First-principles data

| Compound | Space group | Theory | Calculated bandgap energy [eV] |
|---|---|---|---|
| Ga2Ba2O5 | Pbca | HSE06 hybrid DFT | 4.81 |